Simulation summary

crystal; space group; system; theory; result
Ba3V2O18P4; P-1; absolute temperature 300 K; r2SCAN; "median mean free path of heat carriers 2.4 nm; median phonon group velocity (heat-carrying modes) 2.0 km s⁻¹; median heat-carrier lifetime 1.5 ps"
Zr6Ba2BCl17; I4/m; absolute temperature 600 K; r2SCAN+rVV10; "lattice thermal conductivity along the a axis 0.40 W/(m K); κL,b 0.40 W/(m K); κph ∥ c 0.51 W/(m K)"